Calculated properties

low-density non-crystalline InGaZnO4 (mass density 5.24 g/cm³), O atom (neighbours Ga at 1.83 Å (which has 4 O), Zn at 1.90 Å (3 O), In at 2.07 Å (6 O); 2.95 Å from the defect) at an O vacancy holding one H (charge -1; as H on metal; the missing O was bonded to 2 Ga and 2 Zn; nearest metals Ga at 1.8 Å, Zn at 2.5 Å, Ga at 2.9 Å, In at 3.3 Å and Zn at 3.5 Å) / r2SCAN meta-GGA (remark: not checked against measurements; a learned potential made the glass; it may ionize in a larger cell; metals trap two of the electrons, and in HSE06 such forms are almost never as stable as charge +1; includes a lasting rearrangement of the glass; without the cell's charged background, about 0.2 eV higher per unit of positive charge; with the core hole its sign may differ) / initial-state O 1s core-level binding energy shift relative to the O average in the defect-free film: -0.48 eV / initial-state O 1s core-level binding energy shift relative to the same atom in the defect-free structure: -0.39 eV